We ran DFT-PBEsol on In2CdSeTe3 in P1 and found that its cell volume per atom is 33.0 Å³ per atom.
When GaPdTiLi in F-43m is calculated with RPA@r2SCAN, the formation energy per atom is -0.60 eV per atom.
We ran WC on NaNCO in R3m and found that its theoretical smallest direct gap is 4.707 eV.
When Ir3MoTi4 in I4/mmm is calculated with DFT (LDA), the density of states within about 0.2 eV of the Fermi energy is 0.556 states/eV per atom.